Crystal; Symmetry; Case; Method; Remark; Result
alpha-quartz GeO2; -; defect pair of a hafnium-for-germanium substitution and a vacancy on the germanium sublattice, ground-state configuration in each charge state; HSE06; not checked against measurements; charge-state transition level (0/1-) referenced to the VBM 2.82 eV
rhombohedral LaAlO3; -; defect pair of a magnesium-for-aluminum substitution and a strontium-for-lanthanum substitution, ground-state configuration in each charge state; DD-r2SCAN; "the pair may not be bound; not checked against measurements"; charge-state transition level (0/2-) referenced to the VBM 0.85 eV
ferroelectric LiNbO3; R3c, No. 161; platinum-for-lithium substitution; r2SCAN with HSE06 band edges; "spin-orbit coupling matters here, and is left out; less sure for a partly filled d or f shell; an unsure finite-size correction; the host's gap is unsure"; "charge-state transition level (4+/3+) referenced to the VBM 0.99 eV; charge-state transition level (4+/3+) under the CBM 4.04 eV"
ordered Mg0.5Zn0.5O; Pmc2_1, No. 26; chromium-for-magnesium substitution, chemically ordered alloy; r2SCAN with HSE06 band edges; "less sure for a partly filled d or f shell; the host's gap may be too narrow; this method missed its lab check"; "charge-state transition level (2+/1+) referenced to the VBM 2.16 eV; charge-state transition level (2+/1+) under the CBM 1.70 eV; charge-state transition level (1+/0) referenced to the VBM 3.50 eV; charge-state transition level (1+/0) under the CBM 0.36 eV"
YAl3N4 (yttrium aluminum nitride); Cm, No. 8; lithium-for-yttrium substitution, chemically ordered alloy; DD-RSH-CAM; a charge may not be stable; "charge-state transition level (1-/2-) referenced to the VBM 2.42 eV; charge-state transition level (1-/2-) under the CBM 1.84 eV"
ordered Hf0.5Zr0.5O2; Pc, No. 7; defect pair of a lanthanum-for-zirconium substitution and a vacancy on the oxygen sublattice, O site, 1 Hf + 2 Zr neighbours at a mean 2.11 Å, net moment 1 μB at charge 0 and 0 μB at charge -1; HSE06; -; "charge-state transition level (0/1-) referenced to the VBM 4.56 eV; charge-state transition level (0/1-) under the CBM 1.06 eV"
baddeleyite-type HfO2; -; defect pair of a carbon-for-oxygen substitution and a lanthanum-for-hafnium substitution, O sublattice position coordinated by 4 Hf atoms, mean separation 2.20 Å, total spin magnetization 0 μB (charge state -1), 1 μB (charge state -2), metastable state of the -1 defect; HSE06; a lower electronic state was found; "charge-state transition level (1-/2-) referenced to the VBM 2.67 eV; charge-state transition level (1-/2-) under the CBM 3.05 eV"
bixbyite In2O3; Ia-3; Se on O's site, net spin 1 μB at charge +5 and 0 μB at charge +4; HSE06; "it has rearranged away from the named sites; one charge is never the lowest (negative U); an unsure charge correction; the host itself traps this carrier about as well"; "charge-state transition level (5+/4+) referenced to the VBM 0.14 eV; charge-state transition level (5+/4+) under the CBM 2.47 eV"
w-AlN; -; defect pair of a magnesium-for-aluminum substitution and a vacancy on the aluminum sublattice, spin magnetic moments of 2 and 1 μB in charge states -2 and -3, respectively; DD-r2SCAN; the pair isn't bound at some charges; "charge-state transition level (2-/3-) referenced to the VBM 3.45 eV; charge-state transition level (2-/3-) under the CBM 3.19 eV"
MgO; Fm-3m; B on Mg's site next to Ti on Mg's site, in its lowest form at each charge; HSE06; not checked against measurements; "charge-state transition level (2+/1+) referenced to the VBM 4.89 eV; pressure derivative of the (+2/+1) level position above the valence-band maximum 7 meV/GPa; pressure coefficient of EC − ε(+2/+1) 57 meV/GPa"
4H-SiC; -; defect pair of a vanadium-for-silicon substitution and interstitial hydrogen, quasi-cubic Si site, spin moment 1 μB in charge state +1 and 2 μB in charge state 0; HISS; this method missed its lab check; "charge-state transition level (1+/0) referenced to the VBM 1.27 eV; charge-state transition level (1+/0) under the CBM 2.42 eV"
ZrSiO4; I41/amd; P on Si's site next to interstitial H, in its lowest form at each charge; HSE06; not checked against measurements; "charge-state transition level (0/2-) referenced to the VBM 5.88 eV; pressure derivative of the (0/-2) level position above the valence-band maximum 28 meV/GPa; pressure coefficient of EC − ε(0/-2) 0 meV/GPa"
Al7BN8; Cm, No. 8; tantalum-for-aluminum substitution, ordered alloy, Wyckoff position 4b, coordinated by 4 N at an average distance of 1.90 Å; DD-RSH-CAM; "spin-orbit coupling matters here, and is left out; less sure for a partly filled d or f shell; a charge may not be stable; the carriers may be the host's own"; "charge-state transition level (2-/3-) referenced to the VBM 5.64 eV; charge-state transition level (2-/3-) under the CBM 0.26 eV"
zincite (ZnO); -; defect pair of a silver-for-zinc substitution and a vacancy on the zinc sublattice, spin magnetic moments of 1 and 0 μB in charge states 0 and -1, respectively; DD-r2SCAN; -; "charge-state transition level (0/1-) referenced to the VBM 1.24 eV; charge-state transition level (0/1-) under the CBM 2.11 eV"
α-Al2O3; R-3c, No. 167; arsenic-for-aluminum substitution, spin magnetic moments of 0 and 1 μB in charge states +2 and +1, respectively; HSE06; one charge is never the lowest (negative U); "charge-state transition level (2+/1+) referenced to the VBM 4.00 eV; charge-state transition level (2+/1+) under the CBM 4.11 eV"
α-Bi2Se3; -; interstitial iron; HSE06; "a lower state may be missing; spin-orbit coupling matters here, and is left out; less sure for a partly filled d or f shell; a charge may not be stable; this method missed its lab check"; "charge-state transition level (3+/2+) referenced to the VBM 0.08 eV; charge-state transition level (3+/2+) under the CBM 0.76 eV"